Simulation summary

Crystal; System; Functional; Valence band maximum below the vacuum level [eV]
scheelite LuNbO4; (112) surface, O termination above 2 O, from the bulk band edges; HSE06; 8.56